Within r²SCAN+rVV10, the etch step (*N)2(*NH)SiF + HF(g) + H2O(g) → (*N)2SiF2···*NH2 + H2O(g) (HF adding across the Si-N back bond (to *NH), with H2O as the proton's relay; biaxially strained by +4%) on β-Si3N4(0001) with 6.0 NH2 and 6.0 NH per nm² (1.62 nm² cell) is found to have a length of the new Si-F bond in the product of 1.69 Å and a length of the new N-H bond in the product of 1.04 Å.
Within r²SCAN+rVV10, the etch step (*NH)(*O)2SiF + HF(g) + NH3(g) → (*NH)(*O)SiF2 + *OH + NH3(g) (HF breaking the Si-O back bond, with NH3 as the proton's relay; NH in place of one of the site's O neighbours) on hydroxylated α-cristobalite SiO2(101) (4.9 OH/nm², single silanols) (supercell cross-section 1.63 nm²) is found to have a length of the new Si-F bond in the product of 1.58 Å and a length of the new O-H bond in the product of 0.97 Å.
Within r²SCAN+rVV10, the etch step (*Si)2(*SiF)Si• + CH2F2(g) → (*Si)2(*SiF)SiF + CH2F(g) (the dangling bond taking F from CH2F2) on dimerized Si(100)-(2×1) with one terminal Si-F bond per dimer atom (supercell cross-section 1.18 nm²) is found to have a length of the new Si-F bond in the product of 1.60 Å.
Within r²SCAN+rVV10, the etch step (*Ge)(*GeH)(*Si)Si(OH) + HF(g) + H2O(g) → (*Ge)(*GeH)(*Si)SiF + H2O(g) + H2O(g) (HF replacing OH, with H2O as the proton's relay) on Si0.5Ge0.5(100), with OH on each dimer's Si and H on its Ge, on alternate sides of the row (at the Si that starts bonded to O at 1.66, Si at 2.36, Ge at 2.40 and Ge at 2.47 Å, whose 1.66 Å bond breaks, 1.22 nm² cell) (remark: one random arrangement of the alloy) is found to have a length of the new Si-F bond in the product of 1.62 Å.